Computed values

Ti3Se4 [C2/m], +1.5% uniaxial strain along [001], other dimensions held | PBEsol | mean nearest-neighbour distance 2.543 Å | minimum first-shell distance around Ti 2.517 Å | longest Ti bond length in the first coordination shell 2.756 Å
monoclinic In2Al6As6BiSb [Cm], +4.5% shear deformation between [100] and [010] | HSE06 | mean nearest-neighbour distance 2.513 Å | minimum first-shell distance around As 2.452 Å | longest As bond length in the first coordination shell 2.652 Å